First-principles data

## B3C2Nb4 (Cmcm)
PBE results
density ρ: 7.39 g cm⁻³
energy relative to competing phases: -4 meV atom⁻¹
cohesive energy: 7.64 eV atom⁻¹
Fermi-level density of states: 0.19 per eV per atom